Relaxed structures from a DFT study of B on C's site next to Be on Si's site in SiC (P63mc); 4H polytype, on the hexagonal site of Si and the quasi-cubic site of C

They can include metastable forms, forms that only their symmetry keeps from distorting, and reference structures, such as a clean host or a free molecule. Many lattices were held, and may come from another functional. Learned potentials proposed many of the starting structures, and made any amorphous part.

A supercell with the defect (1 B, 1 Be, 79 C and 79 Si atoms, charge -2, net moment 1 μB), relaxed in HSE06:
160
Lattice="-6.1558 10.6622 0 7.6948 -2.6655 -10.0772 -12.3116 -5.3311 0" pbc="T T T"
Si -0.006 -5.331 -10.073
Si -4.617 -2.677 -10.074
Si -1.541 -2.672 -10.075
Si 4.624 -2.66 -10.072
Si -9.239 0.011 -10.071
Si 3.084 0.002 -10.074
Si -7.702 2.672 -10.07
Si 1.542 2.672 -10.076
Si 4.617 2.662 -10.074
Si 0.006 5.342 -10.072
Si -6.15 -5.339 -10.041
Si -3.083 -5.339 -10.039
C -6.17 -5.329 -8.192
C -3.06 -5.323 -8.188
C -7.691 -2.664 -8.186
C -4.617 -2.671 -8.188
C -1.541 -2.657 -8.186
C 1.523 -2.665 -8.188
C 4.574 -2.664 -8.186
C -9.219 -0.01 -8.182
C -6.15 -0.001 -8.185
C -3.079 -0.003 -8.188
C -0.001 0.005 -8.188
C 3.073 0 -8.185
B -10.775 2.636 -8.195
C -7.652 2.667 -8.182
C -4.602 2.664 -8.187
C -1.54 2.659 -8.189
C 1.541 2.673 -8.185
C -6.151 5.329 -8.184
C -3.08 5.331 -8.187
C -0.016 5.317 -8.184
Si -6.153 -3.593 -7.569
Si -3.081 -3.59 -7.57
Si -0.011 -3.557 -7.563
Si -7.692 -0.896 -7.558
Si -4.618 -0.903 -7.562
Si -1.54 -0.891 -7.562
Si 1.539 -0.887 -7.563
Si 4.648 -0.881 -7.566
Si -6.143 1.78 -7.559
Si -3.074 1.772 -7.561
Si 0.003 1.781 -7.562
Si 3.082 1.776 -7.563
Si -4.62 4.443 -7.56
Si -1.542 4.438 -7.561
Si -7.727 4.451 -7.564
Si 1.539 4.46 -7.558
Si -3.092 7.114 -7.561
Be -4.614 -6.025 -7.482
Si -9.198 1.792 -7.531
Si -0.037 7.119 -7.535
C -7.695 -6.223 -5.662
C -9.235 -3.554 -5.665
C -6.158 -3.56 -5.664
C -3.079 -3.558 -5.666
C -10.774 -0.881 -5.66
C -7.694 -0.894 -5.66
C -4.619 -0.894 -5.665
C -1.54 -0.889 -5.665
C 1.537 -0.888 -5.666
C -6.15 1.774 -5.66
C -3.077 1.774 -5.664
C 0 1.779 -5.667
C -7.695 4.44 -5.658
C -4.618 4.441 -5.662
C -1.543 4.44 -5.664
C -6.16 7.107 -5.664
C -3.086 7.107 -5.663
C -12.336 1.767 -5.631
C -9.211 1.767 -5.63
C -10.773 4.447 -5.642
Si -6.128 -5.351 -5.055
Si -10.773 2.692 -5.076
Si -9.261 5.312 -5.056
Si -9.224 -5.334 -5.047
Si -10.77 -2.658 -5.044
Si -7.688 -2.672 -5.043
Si -4.618 -2.677 -5.049
Si -1.549 -2.671 -5.047
Si -12.316 0.005 -5.032
Si -9.228 0.005 -5.033
Si -6.155 -0.003 -5.042
Si -3.081 -0.004 -5.045
Si 0.001 0.001 -5.043
Si -7.691 2.668 -5.033
Si -4.615 2.665 -5.04
Si -1.538 2.668 -5.043
Si -6.165 5.328 -5.043
Si -3.08 5.333 -5.041
Si -4.62 7.997 -5.044
Si -1.542 7.999 -5.034
C -9.232 -5.332 -3.158
C -10.772 -2.661 -3.159
C -7.696 -2.668 -3.15
C -4.618 -2.668 -3.152
C -3.083 -0.003 -3.159
C -0.001 0.003 -3.157
C -10.773 2.659 -3.153
C -1.539 2.669 -3.159
C -3.078 5.332 -3.15
C -7.697 7.996 -3.157
C -4.616 7.998 -3.156
C -12.313 -0.006 -3.141
C -9.233 -0.005 -3.143
C -6.156 -0.002 -3.149
C -13.856 2.667 -3.14
C -7.688 2.667 -3.14
C -4.615 2.666 -3.15
C -12.317 5.332 -3.145
C -9.227 5.333 -3.145
C -6.153 5.333 -3.148
Si -10.765 -4.435 -2.528
Si -7.692 -4.445 -2.518
Si -12.31 -1.781 -2.51
Si -9.233 -1.779 -2.514
Si -6.156 -1.781 -2.521
Si -3.078 -1.778 -2.522
Si -13.849 0.89 -2.516
Si -10.772 0.891 -2.52
Si -7.696 0.889 -2.518
Si -4.616 0.888 -2.519
Si -1.545 0.895 -2.528
Si -15.39 3.558 -2.516
Si -12.306 3.554 -2.524
Si -9.238 3.555 -2.525
Si -6.153 3.557 -2.515
Si -3.075 3.555 -2.516
Si -10.772 6.214 -2.525
Si -7.696 6.22 -2.519
Si -4.615 6.223 -2.518
Si -6.157 8.884 -2.527
C -10.756 -4.429 -0.655
C -1.555 0.902 -0.657
C -12.311 -1.782 -0.621
C -9.232 -1.777 -0.626
C -6.155 -1.777 -0.623
C -13.849 0.889 -0.62
C -10.772 0.886 -0.621
C -7.695 0.89 -0.622
C -4.619 0.89 -0.624
C -15.389 3.558 -0.62
C -12.31 3.553 -0.622
C -9.233 3.554 -0.623
C -6.153 3.558 -0.62
C -3.076 3.557 -0.628
C -13.848 6.22 -0.621
C -10.77 6.221 -0.623
C -7.692 6.224 -0.62
C -4.613 6.226 -0.622
C -9.233 8.888 -0.624
C -6.155 8.88 -0.647
Si -6.157 0 -0.001
Si -0.001 0.026 -0.027
Si -13.852 2.665 0.001
Si -10.774 2.661 -0.002
Si -7.694 2.667 -0.002
Si -12.311 5.331 -0.002
Si -9.232 5.332 -0.003
Si -10.771 7.998 -0.001
